r2SCAN gives CaNi4Au8 (I4/mmm) an energy of formation of -0.16 eV per atom.
r2SCAN predicts that B9 Hg1 Rb2 Se9 (P-1, #2) has an energy of formation of -0.52 eV per atom.